Calculations on In2Al5GaB2P10 [Cm] with PBEsol yield a formation energy per atom of -0.24 eV/atom.
Calculations on AuCu₂Sn₄ [R3̄m] with r2SCAN yield a formation energy per atom of -0.01 eV/atom.
Calculations on Hf3Cr2N5 [I4/mmm] with SevenNet-l3i5 (machine-learned potential) yield a formation energy per atom of -1.21 eV/atom.
Calculations on Sb2H8IBr [P4mm] with vdW-DF3-opt1 yield a formation energy per atom of 0.05 eV/atom.
Calculations on Ta₅W₄ [I4/mmm] with PBEsol yield a formation energy per atom of -0.09 eV/atom.
Calculations on NbRuSi [P6̄2m] with optB88-vdW (remark: doubtful: it includes the strain energy of another functional's geometry) yield a formation energy per atom of -0.56 eV/atom.
Calculations on YCuAl [P6̄2m] with PBEsol yield a formation energy per atom of -0.47 eV/atom.
Calculations on beta-Sr2SiO4 [P21/c] with HSE06 yield a formation energy per atom of -3.12 eV/atom. Experimentally, it has a formation enthalpy of -2329 kJ/mol (monoclinic).
With SevenNet-l3i5 (machine-learned potential), we obtain for Cs₂K₂CdP₂ [R3̄m] a formation energy per atom of -0.36 eV/atom.
With revTPSS, we obtain for stillwellite-type strontium borophosphate (remark: doubtful: it includes the strain energy of another functional's geometry) a formation energy per atom of -2.68 eV/atom.
Calculations on lanthanum dititanate [C2/m] with HSE06 yield a formation energy per atom of -3.45 eV/atom.
Calculations on Sc3AsTe2 [C2/c] with r2SCAN-L (remark: doubtful: it includes the strain energy of another functional's geometry) yield a formation energy per atom of -1.34 eV/atom.
With r2SCAN, we obtain for InHfZr₄N₄ [Cm] a formation energy per atom of -1.05 eV/atom.
With HSE06, we obtain for Ti₃TaNb [C2/m] (remark: doubtful: it includes the strain energy of another functional's geometry) a formation energy per atom of 0.08 eV/atom.
With r2SCAN, we obtain for SnC [R-3m] a formation energy per atom of 0.78 eV/atom.
With r2SCAN, we obtain for Sc2Ag2C [R-3m] a formation energy per atom of -0.39 eV/atom.